{"compound": "diamond (C), doped with 10^19.65 cm⁻³ B, grown at 1700 °C", "method": "VASP (PBEsol with hybrid band edges)", "remark": "an upper limit", "log10 of the compensating charge per cm³": 12}
{"compound": "MoSe2 with Nb impurities at 10^20.7 cm⁻³, grown at 900 °C under conditions corresponding to 0.8 on a scale from anion-poor (0) to anion-rich (1)", "method": "VASP (PBEsol)", "remark": "an upper limit", "log10 of the compensating charge per cm³": 12}